Computed values

Ag2AlGaTe4 (Pc); PET-OMat-S (machine-learned potential); formation energy -0.27 eV/atom
As2Mg2Sr (11-20) surface (P-3m1), 4.4 Å film; HISS (remark: doubtful: it includes the strain energy of another functional's geometry); surface formation energy 0.78 J m-2